Computed values

Within r2SCAN, the (130) surface of Ti4AlN2 in Cmcm is found to have a vacuum work function of 3.82 eV.